First-principles data

dangling bond on a germanium atom with two Ge and one O nearest neighbors, in the vicinity of the Al₂O₃/Ge(001) interface, 0.9 Å into the Ge from interface 1, the upper (001) face of Ge against Al2O3, total charge +1, reaction: Ge-H → bare Ge + H in a nearby bond by r2SCAN (remark: one path at one site in one model; the bonds that change differ from those named; an end point may not be fully relaxed; not checked against measurements) → EFS relative to neutral passivated site + hole at Ge VBM 0.87 eV